With HSE06 hybrid DFT, we obtain for α-AlLiO2 (#166) an enthalpy of formation of -2.84 eV per atom. Measurements on AlLiO2 (phase not stated) find a formation enthalpy of -1188.7 kJ/mol (298 K).
With GGA-PBE, we obtain for GaPd3 (#62) (non-spin-polarized) an enthalpy of formation of -0.48 eV per atom.
Calculations on BiAs3Te6 (#166) with r2SCAN+rVV10 yield a mean atomic volume of 29.7 Å³ per atom.
With r2SCAN meta-GGA, we obtain for MnTiB (#189) a density ρ of 5.79 g cm⁻³, an energy above the convex hull of competing phases of 46 meV atom⁻¹, an E_coh of 5.28 eV per atom and a DOS(E_F) of 0.37 per eV per atom.